Computed values

formula & space group & case & method & remark & result \\
\hline
AuBaPd2 & R-3m, #166 & (11-20) surface, film thickness 11.6 Å & HSE06 hybrid DFT & - & DOS near E_F (about ±0.2 eV) 0.291 states/eV per atom \\
Nb8V2Mo & C2/m & (110) surface, 8.7 Å film & r2SCAN+D3(BJ) & - & DOS near E_F (about ±0.2 eV) 1.175 states/eV per atom \\
AlW & - & (001) surface slab, thickness ≈ 11 Å, Si substituted for the outermost Al & DFT-LDA & doubtful & DOS near E_F (about ±0.2 eV) 0.556 states/eV per atom \\
In3ScZr2 & Cmmm, #65 & - & MS0 & - & DOS near E_F (about ±0.2 eV) 0.731 states/eV per atom \\
9R lithium & - & (0001) surface, film thickness 14.9 Å & BLYP & - & DOS near E_F (about ±0.2 eV) 0.531 states/eV per atom \\
CaNi4Sn2 & I4/mcm, #140 & (101) surface, film thickness 8.1 Å & DFT-LDA & - & DOS near E_F (about ±0.2 eV) 0.745 states/eV per atom \\
Al3Co2PtZr3 & P-62m, #189 & (10-10) surface, film thickness 18.0 Å & r2SCAN-L & - & DOS near E_F (about ±0.2 eV) 0.712 states/eV per atom \\
AuLa2Si2Zn & P-6m2, #187 & (11-20) surface, film thickness 8.5 Å & HSE06 hybrid DFT & - & DOS near E_F (about ±0.2 eV) 0.577 states/eV per atom \\
N5Nb4 & I4/m, #87 & (110) surface, film thickness 4.8 Å & HSE06 hybrid DFT & - & DOS near E_F (about ±0.2 eV) 0.238 states/eV per atom \\
V5Ru2 & C2/m & - & GGA-PBEsol & - & DOS near E_F (about ±0.2 eV) 0.654 states/eV per atom; arithmetic mean of the Voigt and Reuss shear moduli 111.7 GPa; modulus of elasticity (Hill average) 291.5 GPa; ν_H 0.305; aggregate compressional wave velocity V_P 6.887 km s⁻¹; S-wave velocity of the polycrystalline material 3.650 km s⁻¹ \\
ordered MoP1.5As0.5 & Cm, #8 & (010) surface, film thickness 7.9 Å & BEEF-vdW & - & DOS near E_F (about ±0.2 eV) 0.762 states/eV per atom \\
NTiV & P3m1, #156 & (11-20) surface, film thickness 5.8 Å & EV93 & - & DOS near E_F (about ±0.2 eV) 0.732 states/eV per atom; spin polarisation in the vicinity of the Fermi level -4.58 %; largest on-site spin moment 0.820 μ_B \\
LuSn2Zn & P4/nmm, #129 & (100) surface, film thickness 6.4 Å & r2SCAN meta-GGA & - & DOS near E_F (about ±0.2 eV) 0.592 states/eV per atom \\
ordered Hf0.5Zr1.5Au & P4mm, #99 & - & MGGAC & - & DOS near E_F (about ±0.2 eV) 0.389 states/eV per atom \\
V9W & P21/m, #11 & (100) surface, film thickness 14.0 Å & r2SCAN meta-GGA & - & DOS near E_F (about ±0.2 eV) 1.328 states/eV per atom \\
CoPtCu4 & P-3m1 & (10-10) surface, 9.0 Å film & DFT-LDA & - & DOS near E_F (about ±0.2 eV) 0.724 states/eV per atom; spin polarisation in the vicinity of the Fermi level -40.44 %; largest on-site spin moment 1.585 μ_B \\
AgPd2Sc4 & - & (0001) surface slab, about 15 Å thick, orientation given in the ordered crystal's axes, with zirconium in place of the outermost scandium & HSE06 hybrid DFT & - & DOS near E_F (about ±0.2 eV) 0.695 states/eV per atom \\
Ni2ZrGe2 & P4/nmm & (100) surface, 5.7 Å film & DFT-LDA & - & DOS near E_F (about ±0.2 eV) 0.776 states/eV per atom \\
Ag2CaGeSi & I4mm, #107 & (100) surface, film thickness 8.5 Å & HSE06 hybrid DFT & doubtful & DOS near E_F (about ±0.2 eV) 0.287 states/eV per atom \\
PtTa4 & I4/m, #87 & (100) surface, film thickness 3.5 Å & TM & - & DOS near E_F (about ±0.2 eV) 0.864 states/eV per atom \\
Ru3B & Cmcm & (110) surface, 5.3 Å film & r2SCAN+D3(BJ)-ATM+SOC & - & DOS near E_F (about ±0.2 eV) 1.027 states/eV per atom \\
InPdPtY & F-43m, #216 & (110) surface, film thickness 4.7 Å & HSEsol & - & DOS near E_F (about ±0.2 eV) 0.370 states/eV per atom \\
Pd2Si2Y & I4/mmm, #139 & (100) surface, film thickness 10.2 Å & MS-PBEl & - & DOS near E_F (about ±0.2 eV) 0.568 states/eV per atom \\
Al4CuNi2Pt & P4mm, #99 & - & SG4 & - & DOS near E_F (about ±0.2 eV) 0.323 states/eV per atom \\
TaNbCrRu & P4mm & (110) surface, 4.4 Å film & r2SCAN meta-GGA & - & DOS near E_F (about ±0.2 eV) 0.949 states/eV per atom; spin polarisation in the vicinity of the Fermi level -43.05 %; largest on-site spin moment 2.487 μ_B \\
Pd2AsTe & P-6m2 & (11-20) surface, 6.0 Å film & r2SCAN meta-GGA & - & DOS near E_F (about ±0.2 eV) 0.462 states/eV per atom \\
Sc4SnC2Se & P-6m2 & - & GGA-PBEsol & - & DOS near E_F (about ±0.2 eV) 0.257 states/eV per atom; arithmetic mean of the Voigt and Reuss shear moduli 73.02 GPa; modulus of elasticity (Hill average) 178.7 GPa; elastic tensor component C11 210.8 GPa; elastic tensor component C12 65.26 GPa; elastic tensor component C13 52.21 GPa \\
Ni3GeSe4 & I-42m & - & HISS & - & DOS near E_F (about ±0.2 eV) 0.501 states/eV per atom \\
CuIrMg3 & Cmcm, #63 & (001) surface, film thickness 8.9 Å & GGA-PBEsol & - & DOS near E_F (about ±0.2 eV) 0.448 states/eV per atom \\
MgAu3Zn4 & C2/m & (010) surface, 5.5 Å film & GGA-PBEsol & - & DOS near E_F (about ±0.2 eV) 0.368 states/eV per atom \\
CoHfRhSc & F-43m, #216 & (110) surface, film thickness 8.9 Å & optB86b-vdW & - & DOS near E_F (about ±0.2 eV) 0.701 states/eV per atom; largest on-site spin moment 0.006 μ_B \\
Au2InLu2 & P4/mbm, #127 & (100) surface, film thickness 3.9 Å & GGA-PBEsol & doubtful & DOS near E_F (about ±0.2 eV) 0.754 states/eV per atom \\